Calculated properties

orthorhombic nickel monosilicide (NiSi) (Pnma); RPBE + defect scattering theory (remark: not checked against measurements; this defect holds the excess only below a site fraction of about 5e-08 at 400 °C); vacancy resistivity per at.% of Ni in excess of stoichiometry, dilute limit, for vacant Si sites 25.6 μΩ·cm
amorphous In-Ga-Zn-O (In:Ga:Zn = 3:1:2), Ga atom (bonded to 5 O at 1.85 to 2.06 Å), defect-free, quenched sample 7; LAK on r²SCAN geometries (remark: such values missed their lab check; a learned potential made the glass); nuclear quadrupole coupling constant C_Q of ⁷¹Ga -11.2 MHz